{"compound": "NiAs-type SnCu", "system": "Re substituting for Sn, 1 in 16", "method": "PET-OMat-S (machine-learned potential)", "ΔE_sub [eV]": 3.36}
{"compound": "Ag₃Zn₂Al₆", "space_group": "R-3m, no. 166", "system": "Sn substituting for Al (next to 9 Al and 3 Zn), 1 in 24", "method": "DFT-r2SCAN", "ΔE_sub [eV]": 0.92}
{"compound": "W2Si", "space_group": "I4/mcm", "system": "Sn substituting for Si, 1 in 8", "method": "r²SCAN-L", "ΔE_sub [eV]": 4.06}
{"compound": "MgZn₃Se₃Te", "space_group": "P3m1, no. 156", "system": "Sb substituting for Te, 1 in 4", "method": "PET-OMat-S (machine-learned potential)", "ΔE_sub [eV]": 1.42}
{"compound": "LaPdSi", "space_group": "P2₁3, no. 198", "system": "Sr substituting for La, 1 in 8", "method": "DFT-r2SCAN", "ΔE_sub [eV]": 0.60}
{"compound": "manganese gallium oxide (MnGa₂O₄)", "space_group": "I-4, no. 82", "system": "Pb substituting for Ga (site 2 of 2), 1 in 10", "method": "DFT-r2SCAN", "ΔE_sub [eV]": 3.42}
{"compound": "In₂Al₅P₃As₄", "space_group": "R3m, no. 160", "system": "Te substituting for P (next to 4 Al), 1 in 9", "method": "DFT-r2SCAN", "ΔE_sub [eV]": 1.57}
{"compound": "SnAl4O7", "space_group": "Pmn21", "system": "Bi substituting for Sn, 1 in 4", "method": "DFT-HSE06", "ΔE_sub [eV]": 2.08}
{"compound": "rock-salt uranium monoarsenide", "system": "Si substituting for As, 1 in 16", "method": "DFT-r2SCAN", "remark": "doubtful: it includes the strain energy of another functional's geometry", "ΔE_sub [eV]": 1.69}
{"compound": "disilver carbonate (Ag₂CO₃)", "space_group": "P2₁/m, no. 11", "system": "Ni substituting for C, 1 in 6", "method": "DFT-r2SCAN", "remark": "doubtful", "ΔE_sub [eV]": 3.81}
{"compound": "RhCo8S8", "space_group": "I4/mmm", "system": "Sn substituting for Co, 1 in 16", "method": "OFR2", "remark": "doubtful: it includes the strain energy of another functional's geometry", "ΔE_sub [eV]": 3.38}
{"compound": "Zr₅Ge₃", "space_group": "P6₃/mcm, no. 193", "system": "Sr substituting for Zr (8-fold site), 1 in 20", "method": "DFT-PBEsol", "ΔE_sub [eV]": 2.90}